Calculated properties

Calculations on an In atom (bonded to 6 O at 2.09 to 2.40 Å) in amorphous phase of InGaZnO4 (3 K/ps quench) (pristine structure from quench run 4) with HSE06 on r2SCAN geometries (remark: such values missed their lab check, which had only other elements; a learned potential made the glass) yield an indium-115 quadrupolar coupling C_Q of -251 MHz.